First-principles data

At the DFT (r2SCAN) level, Cs2TiO3 in Cmcm shows a density of 4.28 g/cm³, an energy above competing phases of 13 meV/atom and a cohesive energy of 5.03 eV/atom. At the DFT (r2SCAN) level, Cs2CdBr4 in I4/mmm shows a density of 4.20 g/cm³, an energy above competing phases of -1 meV/atom and a cohesive energy of 2.76 eV/atom. According to DFT (r2SCAN), Th2Pd in I4/mcm has a density of 11.86 g/cm³, a cohesive energy of 5.84 eV/atom and a states at Fermi level of 0.973 per eV per atom. At the DFT (r2SCAN) level, EuGaSn in P63/mmc shows a density of 7.06 g/cm³, an energy above competing phases of -37 meV/atom, a cohesive energy of 3.43 eV/atom and a states at Fermi level of 0.23 per eV per atom. According to DFT-PBE, HgCo2S4 in Fd-3m has a density of 6.10 g/cm³, an energy above competing phases of 16 meV/atom and a cohesive energy of 3.54 eV/atom. According to DFT-PBE, BiBr3 in Imma has a density of 3.51 g/cm³, an energy above competing phases of 60 meV/atom and a cohesive energy of 2.38 eV/atom. Measurements on BiBr3 (P21/c) find a density of 5.7 g/cm³ (298 K) and a cohesive energy of 1.96 eV per atom (heats of formation). At the DFT (r2SCAN) level, Ra2YPaO6 in P4/mnc shows a density of 8.30 g/cm³, an energy above competing phases of -97 meV/atom and a cohesive energy of 6.63 eV/atom. At the DFT-PBE level, Ag2MoO4 in Fddd shows a density of 4.92 g/cm³, an energy above competing phases of -25 meV/atom and a cohesive energy of 4.60 eV/atom. Experiment gives Ag2MoO4 (cubic, Fd-3m) a density of 6.18 g/cm³ (298 K).